{"formula": "IrRhZnSn", "sg": "F-43m", "case": "(110) surface, 4.4 Å film", "xc": "r2SCAN+SOC", "calculated Eg [eV]": 0.0}
{"formula": "TiV4Cr", "sg": "C2/m, no. 12", "case": "neutral Ti monovacancy (v_Ti), 24-atom cell, chemical potentials of the pure elements", "xc": "PBEsol", "defect formation energy [eV]": 2.9}